Calculated properties

monoclinic hafnium dioxide, Vac$_\text{O}$-In$_\text{Hf}$, charge +2, spin 1/2, on the O site with 3 Hf at a mean 2.08 Å, about C1 symmetry, nucleus: O with 2 Hf at 2.03 to 2.16 Å and 1 In at 2.12 Å, 2.67 Å from the atom with the most spin | DD-PBE0 on HSE06 geometries | isotropic part of the ¹⁷O hyperfine tensor -10.3 MHz | anisotropic part b of the ¹⁷O hyperfine interaction (A∥ = a$_{iso}$ + 2b) -11.4 MHz | ¹⁷O NQCC -3.11 MHz | Voronoi spin population of the atom 0.063 electrons
low quartz (silicon dioxide), Cu$_\text{i}$-C$_\text{O}$, charge 0, spin 1/2, about C1 symmetry, nucleus: O with 2 Si at 1.60 to 1.63 Å, 2.77 Å from the atom with the most spin | r2SCAN on HSE06 geometries (remark: in a test radical the isotropic part was over 25% off the all-electron value) | isotropic part of the ¹⁷O hyperfine tensor -17.8 MHz | anisotropic part b of the ¹⁷O hyperfine interaction (A∥ = a$_{iso}$ + 2b) -4.11 MHz